First-principles data

[DFT (r2SCAN)] Sr2NiTaO6 (strontium nickel tantalum oxide) (Fm-3m), opposite spins on successive (111) layers: atomic volume = 12.0 Å^3/atom
[r2SCAN-L] BaBi2Al2O7 (R32), -3% uniaxial strain along [0001], other dimensions held: strain energy per atom = 4.745 meV atom⁻¹, stress along the uniaxial loading direction (positive for tension) = -2.555 GPa
[hybrid DFT (HSE06)] ThTlLiSe3 (Cmcm): calculated E_gap = 2.80 eV
[hybrid DFT (HSE06)] Ag6PNbS8 (P-4m2): atomic volume = 30.8 Å^3/atom
[hybrid DFT (HSE06)] ordered Ba0.5Ca0.5AgAs (P-3m1), +0.75% [11-20] uniaxial strain: calculated E_gap = 0.50 eV
[SevenNet-0 (machine-learned potential)] TaNb2Cu2Al7 (Cm): enthalpy of formation = -0.30 eV per atom
[hybrid DFT (HSE06)] ordered Ba1.5Sr0.5Ti2O5 (I4/mmm): enthalpy of formation = -2.96 eV per atom
[DFT (LDA)] FeRhAu (P4/nmm) (remark: doubtful: it includes the strain energy of another functional's geometry): enthalpy of formation = 0.09 eV per atom
[HSE06+BSE] BNH5Br (Cmc2_1): optical transition energy (median) = 8.748 eV
[vdW-DF-cx] PdNi8CuSn2 (P3m1): density of states within about 0.4 eV of the Fermi energy = 1.260 states/eV per atom
[DFT (PBEsol)] Li2SiSe3 (Cc): lowest zone-center optical phonon frequency (negative if imaginary) = 52.28 cm⁻¹, relative permittivity ε_r (electronic contribution, averaged over directions) = 5.325, static refractive index n(0) averaged over directions = 2.308
[SevenNet-0 (machine-learned potential)] V2MoIr9 (P4/mmm): bulk modulus = 307 GPa
[DFT (LDA)] B2PN (Amm2) (remark: without LO-TO splitting): highest phonon wavenumber at q = 0 (without LO–TO splitting) = 1278 cm⁻¹
[mBEEF] SrAuO2 (strontium gold oxide) (P4/mmm): enthalpy of formation = -1.62 eV per atom
[DFT (LDA)] ZrSnS2Se2, sheet: density of states within about 0.2 eV of the Fermi energy = 0.155 states/eV per atom
[SevenNet-l3i5 (machine-learned potential)] GdMn2Si2 (gadolinium manganese silicide) (I4/mmm), (001) in-plane biaxial strain of +1.6%: strain energy per atom = 5.377 meV atom⁻¹, mean in-plane stress (negative in compression) = 3.331 GPa
[DFT (PBEsol)] LaMoN3 (P21/m), +2% biaxial strain in the (001) plane: conduction-band effective mass = 1.09 m₀
[hybrid DFT (HSE06)] MnAl intermetallic (Pm-3m), (001) in-plane biaxial strain of +0.8%: calculated E_gap = 0.00 eV
[DFT (PBEsol)] LaGaH4F2 (I4/mmm) (remark: doubtful): average nearest-neighbor distance = 1.851 angstrom, lattice parameter a = 5.636 angstrom
[hybrid DFT (HSE06)] SrPbCr2O8 (strontium lead chromium oxide) (I-4m2), lattice parameters set to SrCaCr2O8 values: calculated direct band gap = 3.588 eV, elastic constant C11 = 150.4 GPa, elastic constant C12 = 29.91 GPa, elastic constant C13 = 57.51 GPa, elastic constant C33 = 226.6 GPa, elastic constant C44 = 21.37 GPa
[DFT (PBEsol)] IrCoSi (iridium cobalt silicide) (P4/nmm) (remark: without LO-TO splitting): highest phonon wavenumber at q = 0 (without LO–TO splitting) = 458 cm⁻¹
[DFT (LDA)] MgSc3Pt2 intermetallic (P4/mmm), lattice parameters set to MgSc3Ni2 values: calculated E_gap = 0.00 eV
[DFT (PBEsol)] EuAu (Cmcm), +1.6% biaxial strain in the (001) plane, other dimensions held: average nearest-neighbor distance = 3.037 angstrom, shortest Au–neighbor distance in the first coordination shell = 2.931 angstrom, distance from gold to the furthest atom in its first coordination sphere = 3.208 angstrom
[hybrid DFT (HSE06)] BaRuPF (P4/nmm), +2% [100] uniaxial strain: calculated E_gap = 0.00 eV
[optPBE-vdW] AgCu3Au3In (P-6m2), at 6 GPa: atomic volume = 15.9 Å^3/atom
[DFT (LDA)] trigonal Ge2Sb2Te5 (remark: doubtful: the k-mesh, or the interpolation on it, may be too coarse): density of states within about 0.2 eV of the Fermi energy = 0.101 states/eV per atom
[DFT (r2SCAN)] Pt2GaSn intermetallic (Fdd2) (remark: without LO-TO splitting): highest phonon wavenumber at q = 0 (without LO–TO splitting) = 212 cm⁻¹
[GFN1-xTB (tight binding)] Ga2AlAs3 (gallium aluminum arsenide) (I-4m2), (001) in-plane biaxial strain of -1.2%: atomic volume = 23.0 Å^3/atom
[DFT (PBEsol)] TiGe3 (titanium germanide) (Cmcm): Θ_D (elastic) = 411.9 K
[DFT (r2SCAN)] WTiSi2C4 (P3m1), P3m1 ordering, 10% unlike pairs: crystallographic density D_x = 5.991 g/cm³, average nearest-neighbor distance = 1.932 angstrom, lattice parameter a = 3.147 angstrom, unit cell dimension c = 21.71 angstrom
[hybrid DFT (HSE06)] La2Si2O7 (C2/m): enthalpy of formation = -3.31 eV per atom
[r2SCAN+D3(BJ)] ordered GeS0.4Se0.8Te0.8 (P3m1): atomic volume = 24.2 Å^3/atom